crystal; space group; case; method; density of states within about 0.2 eV of the Fermi level [states/eV per atom]; largest spin moment on one atom [μB]
SnReS4; C2/m; at 6 GPa; DFT (LDA); 0.570; 0.000